Calculated properties

wurtzite AlN in P6₃mc, Y on the Al site paired with the N self-interstitial, charge -1, Cs symmetry, atom: the defect's N, with 1 N, 2 Al and 1 Y as neighbours by r²SCAN → ωE (stiffest axis, all other atoms clamped) 935 cm⁻¹, second-highest vibrational wavenumber from the single-atom partial Hessian (all other atoms frozen) 577 cm⁻¹, lowest principal Einstein frequency of the atom with the rest of the lattice held fixed 496 cm⁻¹
AlCl₃(ads) → AlCl₂(ads) + Cl(ads) on Al₃Ti(110) (Al termination, Br precoverage 8.6 nm⁻²), surface cell area 1.4 nm² by optB88-vdW//rev-vdW-DF2 (remark: the same calculation in rev-vdW-DF2 missed its lab check on clean surfaces' barriers; the surface itself rearranges; the layer has a lower arrangement that the search missed; the layer rearranges into a higher form than its reference, and a lower one may exist; may include a further rebuilding of the surface; only an estimate, as no saddle converged) → Ea from the adsorbed reactant 1.04 eV
zircon (ZrSiO₄), F on the O site paired with a vacancy on the O sublattice, charge 0, spin 1/2, about Cs symmetry, nucleus: Zr with 7 O at 2.08 to 2.29 Å and 1 F at 2.09 Å, 4.37 Å from the atom with the most spin by PBEsol on HSE06 geometries (remark: not checked against measurements; this charge is never the stable one) → ⁹¹Zr quadrupole coupling constant CQ -20.6 MHz
As_2O≡Ga• centre near the interface of Al₂O₃ on cation-terminated In₀.₅Ga₀.₅As(001), 0.5 Å into the In0.5Ga0.5As from interface 1, the upper cation-terminated (001) face of In0.5Ga0.5As against Al2O3, total charge 0, reaction: among the atoms of Ga-H + HCl, a step that breaks Cl-H and forms In-Cl, Al-O and H-H by r2SCAN+rVV10 (remark: one path at one site in one model; the H2 is bound to the site; the start is hardly a minimum; the products have a lower arrangement; not checked against measurements) → reaction energy, ΔE -0.04 eV
thermal ALD of CuAl2 on Al/Cu-terminated θ-CuAl2(101) from Cu(P(CH3)3)(acac), then AlCl3, then H2, doses: 10 Pa for 2 s then 100 Pa for 10 s then 100 Pa for 10 s, with 5 s purges, acac: acetylacetonate by a mean-field microkinetic model on RPBE//rev-vdW-DF2 (worse than guessing on published processes) (remark: this model missed its lab check; growth from the precursor alone may be false; the precursor already loosens a ligand as it lands; the model has no sink for the precursor's carbon, so any that stays limits growth; saturation is unsure, as dense layers rebuild the surface; no growth of CuAl2, with solid C favoured; that may be false, as this functional puts deposition too far uphill) → net per-cycle Al growth at 100 °C 0.00 atoms/nm², net per-cycle Cu growth at 100 °C 0.00 atoms/nm²
aqueous species Sc(C₆H₄O₂)(H₂O)₄⁺, octahedral, singlet, ligand bound by 2 phenolic O; ligand, in any protonation state: catecholate by B3LYP-D4/C-PCM with no outer waters → shortest bond length from Sc to the ligand's phenolic O 2.005 Å, longest bond length from Sc to the ligand's phenolic O 2.019 Å, shortest Sc–O(aqua) bond length 2.193 Å, longest Sc–O(aqua) distance 2.214 Å
the reactant complex of the gas-phase ligand exchange InF3 + SiH(CH3)3 → InHF2 + SiF(CH3)3, singlet by ωB97X-D3(BJ) → silicon–fluorine distance for the bond that the reaction forms 3.36 Å, silicon-fluorine bond order from Mayer analysis for the bond that the reaction forms 0.02
low-density a-InGaZnO₄ model with ρ = 4.75 g·cm⁻³, O atom (neighbours Zn at 1.82 Å (which has 3 O), In at 2.07 Å (6 O), In at 2.12 Å (5 O)), pristine, quenched model 7, 1 eV broadening, energies calibrated against the measured ZnO peak by r2SCAN with a full core hole (remark: not checked against measurements; a learned potential made the glass) → O K-edge absorption cross section at the 1st of 4 peaks 0.84 Mb, O K-edge XAS intensity at the top of peak 2 of 4 (as a cross section) 0.63 Mb, O K-edge XANES intensity at the top of peak 3 of 4 (as a cross section) 0.58 Mb, photoabsorption cross-section σ at O K-edge peak 4 of 4 0.62 Mb
amorphous indium gallium zinc oxide with an atomic ratio of In:Ga:Zn = 1:3:6, Zn atom (with a share of the trapped electrons; neighbours O at 1.99, 2.05 and 2.05 Å; nearest metal Zn at 2.51 Å; 4.37 Å from the defect) at interstitial H (charge -1; as a hydroxyl; nearest metals Zn at 2.5 Å, Ga at 2.5 Å, Zn at 2.5 Å, Ga at 2.7 Å and Zn at 3.0 Å) by LAK on r2SCAN geometries (remark: such values missed their lab check; a learned potential made the glass; metals trap two of the electrons, and in HSE06 such forms are almost never as stable as charge +1; includes a lasting rearrangement of the glass) → QCC C_Q for Zn-67 7.3 MHz, asymmetry parameter η of the electric field gradient tensor 0.60
GeTe in R3m, polar rhombohedral structure, in biaxial tension in (10-10), equal strains in the plane, free along its normal by RPBE (remark: past the first instability in r2SCAN) → in-plane Cauchy stress (σ1 + σ2)/2 under 6% biaxial strain 1.93 GPa, in-plane Cauchy stress (σ1 + σ2)/2 under 8% biaxial strain 2.28 GPa, in-plane Cauchy stress (σ1 + σ2)/2 under 10% biaxial strain 2.51 GPa, in-plane Cauchy stress (σ1 + σ2)/2 under 12% biaxial strain 2.65 GPa, in-plane Cauchy stress (σ1 + σ2)/2 under 14% biaxial strain 2.71 GPa, in-plane Cauchy stress (σ1 + σ2)/2 under 16% biaxial strain 2.70 GPa
clean TiN(100), reaction ZrCp(NMe2)3 → Zr(C5H5)(NMe2)2* + NMe2* (dissociative adsorption), 1.16 nm² surface cell by r2SCAN+rVV10 (remark: a structure isn't fully relaxed; crowded by its periodic images; its electronic state is in doubt) → transition-state interatomic distance of the Zr–N bond broken in the reaction 3.66 Å, νi(TS), lower bound 173 cm⁻¹
MgZnO₂ in space group Pmc2₁ doped to 1.3×10²¹ cm⁻³ with Ta on the Zn sublattice (6.25% of sites), ordered alloy host, neutral periodic dopants, undoped r2SCAN lattice kept, Wyckoff site symmetry m, no SOC by LAK on r2SCAN geometries (remark: not checked against measurements) → computed energy gap of the pure host crystal 2.852 eV
gas-phase Ti(CH₃)Cl₃ + Al(C₂H₅)₃ ligand-exchange product complex before dissociation into Ti(C₂H₅)(CH₃)Cl₂ and Al(C₂H₅)₂Cl, spin singlet by PW6B95-D3(BJ)//ωB97X-D3(BJ) (remark: not checked against measurements) → H − H(separated reactants) at 298 K -97.5 kJ/mol
antipolar orthorhombic (Pbca) ZrO2 with Sc on 3.12% of the cation sites and V on 3.12% of the cation sites, stress-free, one quasi-random Zr30ScVO64 cell by r2SCAN+rVV10 → cell volume per cation 33.40 Å3
amorphous indium gallium zinc oxide with an atomic ratio of In:Ga:Zn = 2:3:1, O atom (bonded to 1 In, 1 Ga and 1 Zn; 3.68 Å from the defect) at an O vacancy (charge +2; the missing O was bonded to 4 In; nearest metals In at 2.0 Å, In at 2.3 Å, In at 2.3 Å, In at 2.4 Å and Ga at 3.8 Å) by HSE06 on r2SCAN geometries (remark: such values missed their lab check; a learned potential made the glass; includes a lasting rearrangement of the glass) → ¹⁷O C_Q 4.65 MHz
Si diffusion along the Σ17 (530)[001] symmetric tilt grain boundary in bcc W by RPBE (remark: the same calculation in r2SCAN missed its lab check) → diffusion barrier of the Si_WV_W pair along [35̄0] 1.93 eV, Em(Si_i) along [001], interstitial or interstitialcy 1.95 eV, Em(Si_i) along [35̄0], interstitial or interstitialcy 3.03 eV
adsorbate-free Ta(110), surface Ta atom (bonded to H and 10 Ta, and to Si of the adsorbate; level with the adsorbate-free surface's top heavy atom; one of 2 alike) beside the adsorbed product of the step SiH3* → SiH2* + H* (earlier: SiH4 dissociates at its bond to H), adsorbed at a surface density of 0.81 × 10¹⁴ per cm² by r2SCAN on r2SCAN+rVV10 geometries (remark: the product may have lower forms) → Ta Bader charge (ground state) 0.18 e, Ta Bader charge (core-hole state, incl. hole charge) -0.57 e
surface reaction SiH₂I₂* → SiH₂I* + I* on silicon-terminated Mo₃Si(110) precovered with 3.0 CO/nm², surface cell area 1.35 nm² by r2SCAN+rVV10//rev-vdW-DF2 (remark: the same calculation in rev-vdW-DF2 missed its lab check on clean surfaces' barriers) → TS energy vs. gas-phase reactant -1.75 eV, ETS(covered) − ETS(clean), both relative to the gas phase 0.08 eV
cubic diamond (C), substitutional Ge atom paired with the C self-interstitial, charge -1, Cs symmetry, further mode above the host's phonon bands: the only one calculated, largest on a C with 4 C as neighbours by r²SCAN (remark: the defect has a further local mode, which wasn't calculated) → harmonic vibrational frequency 3013 cm⁻¹
a-InGaO (In:Ga = 1:5), O atom (bonded to 1 In and 2 Ga; 2.81 Å from the defect) at an O vacancy with one H 3.0 Å away (charge -1; as H on metal; the missing O was bonded to 3 Ga; the metals nearest to the vacant site are Ga at 1.4 Å, Ga at 1.7 Å, Ga at 2.2 Å, Ga at 3.5 Å and Ga at 3.5 Å) by HSE06 on r2SCAN geometries (remark: such values missed their lab check; a learned potential made the glass; metals trap two of the electrons, and in HSE06 such forms are almost never as stable as charge +1; includes a lasting rearrangement of the glass) → ¹⁷O C_Q 5.81 MHz
adsorbate-free Mo(110), surface Mo atom (bonded to 10 Mo, and to 2 C of the adsorbate; 0.2 Å above the adsorbate-free surface's top heavy atom) beside intact adsorbed HfCp(NMe2)3, adsorbed at a surface density of 0.89 × 10¹⁴ per cm² by r2SCAN+rVV10 (remark: partly dissociated, with a bond stretched by over 18%) → shortest Mo–Mo bond length 2.64 Å, upper end of the Mo–Mo bond-length range 3.25 Å, shortest surface–adsorbate Mo–C distance 2.48 Å, maximum Mo–C bond distance to the adsorbate 2.54 Å
SiO₂(101) (α-cristobalite, 4.9 single silanols/nm²), band of the Si-O stretch of O bonded to Hf and Si (one mode per cell) at the reacting site after the step Hf-O-H* + Ti(OMe)4 → Hf-O-Ti(OMe)3* + MeOH (earlier: HfCl4 binds at O-H and loses Cl as HCl, then H2O replaces the grafted group's Cl with OH, releasing HCl (three times)), cell area 1.6 nm² by PBEsol (remark: such values missed their lab check in r2SCAN+rVV10; the product may have lower forms) → harmonic frequency 1032 cm⁻¹
amorphous indium gallium zinc oxide with an atomic ratio of In:Ga:Zn = 2:1:3, O atom (neighbours Zn at 1.96 Å (which has 4 O), In at 2.17 Å (6 O), In at 2.20 Å (6 O), In at 2.22 Å (6 O)), pristine, quenched model 1, 1 eV broadening, energies calibrated against the measured ZnO peak by r2SCAN with a full core hole (remark: such values missed their lab check; a learned potential made the glass) → O K-edge onset energy (σ = 0.25 Mb) 531.95 eV, normalized first moment of the O K-edge XAS spectrum over 528–548 eV 538.28 eV, O K-edge XANES peak energy (peak 1 of 3) 533.8 eV, energy of the 2nd of 3 peaks in the O K-edge XANES 539.2 eV, O K-edge XANES peak position (peak 3 of 3) 546.0 eV
amorphous silicon oxycarbide with 9% C and no H (modelled as Si42C10O64), reaction Si-C + CH3OH → Si-OCH3 + H-C of one molecule with one Si-C bond, at one 1.92 Å bond picked as typical, with the attacked Si bonded to 2 O and 2 C, and the leaving C to 4 Si at angles of 100°, 110° and 113° to the bond by r2SCAN on r2SCAN+rVV10 geometries (remark: the same calculation in r2SCAN+rVV10 missed its lab check on reaction energies; the glass is a bond-switching model) → energy change on reaction, starting from the free gas and the gas-free glass (negative when favoured) 2.18 eV